DFT results

formula	symmetry	theory	result
YPdPtAl	P-3m1	r²SCAN	Y 4d orbital occupancy per atom 2.0; centroid of the occupied Y 4d PDOS (E_F = 0) -2.74 eV; Pd 4d orbital occupancy per atom 9.3; centroid of the occupied Pd 4d PDOS (E_F = 0) -3.49 eV; Pt 5d orbital occupancy per atom 9.0; centroid of the occupied Pt 5d PDOS (E_F = 0) -3.60 eV
C₂H₂Cl₂Cu₂N₃	Pnna	r2SCAN+rVV10	Cu 3d orbital occupancy per atom 9.5; normalized first moment of the occupied Cu 3d projected density of states about the VBM -1.88 eV; C 2p orbital occupancy per atom 2.5; normalized first moment of the occupied C 2p projected density of states about the VBM -6.61 eV; N 2p orbital occupancy per atom 3.6; normalized first moment of the occupied N 2p projected density of states about the VBM -6.09 eV
Mg2NiRhGe2	Ibam	r²SCAN	Ge 4p orbital occupancy per atom 3.5; centroid of the occupied Ge 4p PDOS (E_F = 0) -3.49 eV
Ag₄Bi₂O₅	Pnna	r²SCAN	O 2p orbital occupancy per atom 5.0; normalized first moment of the occupied O 2p projected density of states about the VBM -3.12 eV
La4Bi3Se	P2/c	r2SCAN+rVV10	La 5d orbital occupancy per atom 2.0; La 4f orbital occupancy per atom 0.2; centroid of the occupied La 4f PDOS (E_F = 0) -1.84 eV; Bi 6s orbital occupancy per atom 1.6; centroid of the occupied Bi 6s PDOS (E_F = 0) -10.76 eV; Bi 6p orbital occupancy per atom 3.7
Rb₄CaNp₃O₁₂	Im-3m	r2SCAN+U	O 2p orbital occupancy per atom 4.7; normalized first moment of the occupied O 2p projected density of states about the VBM -1.84 eV
C₁₄H₁₄O₃	P2₁	r2SCAN+rVV10	C 2p orbital occupancy per atom 2.7; normalized first moment of the occupied C 2p projected density of states about the VBM -5.04 eV; H 1s orbital occupancy per atom 0.6; normalized first moment of the occupied H 1s projected density of states about the VBM -5.61 eV; O 2p orbital occupancy per atom 4.4; normalized first moment of the occupied O 2p projected density of states about the VBM -4.77 eV
Cr₂MnNi₉	P4/mmm	r²SCAN	Cr 3d orbital occupancy per atom 5.1; centroid of the occupied Cr 3d PDOS (E_F = 0) -2.12 eV; Mn 3d orbital occupancy per atom 5.7; centroid of the occupied Mn 3d PDOS (E_F = 0) -2.62 eV; Ni 3d orbital occupancy per atom 8.8; centroid of the occupied Ni 3d PDOS (E_F = 0) -2.20 eV
C12H34Gd2N2O26P4	P-1	r2SCAN+rVV10	N 2p orbital occupancy per atom 3.1; normalized first moment of the occupied N 2p projected density of states about the VBM -6.46 eV; H 1s orbital occupancy per atom 0.5; normalized first moment of the occupied H 1s projected density of states about the VBM -5.69 eV; Gd 5d orbital occupancy per atom 1.1; normalized first moment of the occupied Gd 5d projected density of states about the VBM -3.79 eV
Li4Ni2(HPO4)3(PO4)	P1	r2SCAN+U	Ni 3d orbital occupancy per atom 8.1; normalized first moment of the occupied Ni 3d projected density of states about the VBM -2.59 eV; H 1s orbital occupancy per atom 0.3; normalized first moment of the occupied H 1s projected density of states about the VBM -8.02 eV; P 3p orbital occupancy per atom 1.1; normalized first moment of the occupied P 3p projected density of states about the VBM -5.15 eV
Co₅Pt₆Cu	Cmmm	r²SCAN	Co 3d orbital occupancy per atom 7.6; centroid of the occupied Co 3d PDOS (E_F = 0) -2.80 eV; Pt 5d orbital occupancy per atom 9.0; centroid of the occupied Pt 5d PDOS (E_F = 0) -3.68 eV; Cu 3d orbital occupancy per atom 9.7; centroid of the occupied Cu 3d PDOS (E_F = 0) -2.60 eV
CsHoZnTe₃	Cmcm	r2SCAN+rVV10	Cs 5p orbital occupancy per atom 6.0; normalized first moment of the occupied Cs 5p projected density of states about the VBM -8.60 eV; Ho 5d orbital occupancy per atom 1.9; Zn 3d orbital occupancy per atom 10; normalized first moment of the occupied Zn 3d projected density of states about the VBM -6.99 eV; Te 5s orbital occupancy per atom 1.8
SrAgAu₂Al₂	P-3m1	r²SCAN	Ag 4d orbital occupancy per atom 9.8; centroid of the occupied Ag 4d PDOS (E_F = 0) -5.34 eV; Au 5d orbital occupancy per atom 9.6; centroid of the occupied Au 5d PDOS (E_F = 0) -5.30 eV; Al 3p orbital occupancy per atom 2.6; centroid of the occupied Al 3p PDOS (E_F = 0) -3.25 eV
Ta₂MoIr	Fm-3m	r²SCAN	Ta 5d orbital occupancy per atom 3.8; centroid of the occupied Ta 5d PDOS (E_F = 0) -3.51 eV; Mo 4d orbital occupancy per atom 5.5; centroid of the occupied Mo 4d PDOS (E_F = 0) -2.82 eV; Ir 5d orbital occupancy per atom 7.8; centroid of the occupied Ir 5d PDOS (E_F = 0) -4.46 eV
Mg₃AgSn₂	P4/mmm	r²SCAN	Ag 4d orbital occupancy per atom 9.9; centroid of the occupied Ag 4d PDOS (E_F = 0) -5.46 eV; Sn 5s orbital occupancy per atom 1.8; centroid of the occupied Sn 5s PDOS (E_F = 0) -7.20 eV; Sn 5p orbital occupancy per atom 3.3; centroid of the occupied Sn 5p PDOS (E_F = 0) -3.11 eV
Rb₂Al₂O(AsO₄)₂	P-1	r²SCAN	As 4p orbital occupancy per atom 1.2; normalized first moment of the occupied As 4p projected density of states about the VBM -4.50 eV; O 2p orbital occupancy per atom 5.1; normalized first moment of the occupied O 2p projected density of states about the VBM -2.04 eV
LaSi₃	Cmcm	r²SCAN	La 5d orbital occupancy per atom 2.3; centroid of the occupied La 5d PDOS (E_F = 0) -2.44 eV; La 4f orbital occupancy per atom 0.2; centroid of the occupied La 4f PDOS (E_F = 0) -1.66 eV; Si 3p orbital occupancy per atom 2.7; centroid of the occupied Si 3p PDOS (E_F = 0) -3.08 eV
Zr₄BS₃	Cmmm	r²SCAN	Zr 4d orbital occupancy per atom 3.0; centroid of the occupied Zr 4d PDOS (E_F = 0) -3.41 eV; B 2p orbital occupancy per atom 2.6; centroid of the occupied B 2p PDOS (E_F = 0) -2.65 eV; S 3p orbital occupancy per atom 4.6; centroid of the occupied S 3p PDOS (E_F = 0) -5.63 eV
Li₃FeV(PO₄)₂(OH)₂	P1	r2SCAN+U	P 3p orbital occupancy per atom 1.1; normalized first moment of the occupied P 3p projected density of states about the VBM -7.09 eV; O 2p orbital occupancy per atom 5.1; normalized first moment of the occupied O 2p projected density of states about the VBM -4.82 eV
mullite-type YMn₂O₅	-	r2SCAN+U	Y 4d orbital occupancy per atom 1.1; normalized first moment of the occupied Y 4d projected density of states about the VBM -3.60 eV; Mn 3d orbital occupancy per atom 4.8; normalized first moment of the occupied Mn 3d projected density of states about the VBM -3.83 eV; O 2p orbital occupancy per atom 5.0; normalized first moment of the occupied O 2p projected density of states about the VBM -3.18 eV
Sc₂PdCu₂	P4/mbm	r²SCAN	Sc 3d orbital occupancy per atom 1.8; centroid of the occupied Sc 3d PDOS (E_F = 0) -2.13 eV; Pd 4d orbital occupancy per atom 9.4; centroid of the occupied Pd 4d PDOS (E_F = 0) -2.98 eV; Cu 3d orbital occupancy per atom 9.7; centroid of the occupied Cu 3d PDOS (E_F = 0) -3.62 eV
LaScNi₄	F-43m	r²SCAN	La 5d orbital occupancy per atom 2.9; centroid of the occupied La 5d PDOS (E_F = 0) -2.80 eV; La 4f orbital occupancy per atom 0.3; centroid of the occupied La 4f PDOS (E_F = 0) -1.92 eV; Sc 3d orbital occupancy per atom 1.8; centroid of the occupied Sc 3d PDOS (E_F = 0) -2.44 eV
NiAgSb6	C2/m	r2SCAN+rVV10	Ni 3d orbital occupancy per atom 8.9; centroid of the occupied Ni 3d PDOS (E_F = 0) -2.47 eV; Ag 4d orbital occupancy per atom 9.7; centroid of the occupied Ag 4d PDOS (E_F = 0) -5.54 eV; Sb 5s orbital occupancy per atom 1.8; centroid of the occupied Sb 5s PDOS (E_F = 0) -9.43 eV
ScNb₂Co₉	R-3m	r²SCAN	Sc 3d orbital occupancy per atom 1.9; centroid of the occupied Sc 3d PDOS (E_F = 0) -2.46 eV; Nb 4d orbital occupancy per atom 4.4; centroid of the occupied Nb 4d PDOS (E_F = 0) -2.40 eV; Co 3d orbital occupancy per atom 7.7; centroid of the occupied Co 3d PDOS (E_F = 0) -2.82 eV
NiPdSn	P21/m	r²SCAN	Sn 5p orbital occupancy per atom 2.7; centroid of the occupied Sn 5p PDOS (E_F = 0) -3.90 eV
Fe10ZnAl5	I422	r²SCAN	Fe 3d orbital occupancy per atom 6.8; centroid of the occupied Fe 3d PDOS (E_F = 0) -2.68 eV; Zn 3d orbital occupancy per atom 9.9; centroid of the occupied Zn 3d PDOS (E_F = 0) -7.79 eV; Al 3p orbital occupancy per atom 2.7; centroid of the occupied Al 3p PDOS (E_F = 0) -3.64 eV
C12H14N4O4	Fdd2	r2SCAN+rVV10	C 2p orbital occupancy per atom 2.7; normalized first moment of the occupied C 2p projected density of states about the VBM -4.77 eV; H 1s orbital occupancy per atom 0.6; normalized first moment of the occupied H 1s projected density of states about the VBM -5.96 eV; O 2p orbital occupancy per atom 4.8; normalized first moment of the occupied O 2p projected density of states about the VBM -3.11 eV
Rb₂NbS₃	P-1	r2SCAN+rVV10	Rb 4p orbital occupancy per atom 6.0; normalized first moment of the occupied Rb 4p projected density of states about the VBM -11.27 eV; Nb 4d orbital occupancy per atom 4.0; S 3p orbital occupancy per atom 4.8; normalized first moment of the occupied S 3p projected density of states about the VBM -2.90 eV
EuZn11	I41/amd	r²SCAN	Eu 5d orbital occupancy per atom 2.9; centroid of the occupied Eu 5d PDOS (E_F = 0) -2.79 eV; Eu 4f orbital occupancy per atom 6.8; centroid of the occupied Eu 4f PDOS (E_F = 0) -0.38 eV; Zn 3d orbital occupancy per atom 10; centroid of the occupied Zn 3d PDOS (E_F = 0) -7.86 eV
La₆IrPd₂	P2₁/c	r²SCAN	La 5d orbital occupancy per atom 2.1; centroid of the occupied La 5d PDOS (E_F = 0) -1.70 eV; La 4f orbital occupancy per atom 0.1; centroid of the occupied La 4f PDOS (E_F = 0) -2.00 eV; Ir 5d orbital occupancy per atom 7.9; centroid of the occupied Ir 5d PDOS (E_F = 0) -3.09 eV
IrGaGe₂	Cmcm	r²SCAN	Ge 4s orbital occupancy per atom 1.4; centroid of the occupied Ge 4s PDOS (E_F = 0) -9.23 eV; Ge 4p orbital occupancy per atom 2.6; centroid of the occupied Ge 4p PDOS (E_F = 0) -4.91 eV
C₇H₇BN₂O	P2₁/c	r2SCAN+rVV10	C 2p orbital occupancy per atom 2.9; normalized first moment of the occupied C 2p projected density of states about the VBM -4.92 eV; H 1s orbital occupancy per atom 0.6; normalized first moment of the occupied H 1s projected density of states about the VBM -6.47 eV; B 2p orbital occupancy per atom 1.5; normalized first moment of the occupied B 2p projected density of states about the VBM -5.08 eV